Computed values

compound & symmetry & method & average nearest-neighbor distance at the 14-coordinate Zn site [angstrom] \\
\hline
Zn3Pt2Ga4 & C2/m & r²SCAN & 2.995 \\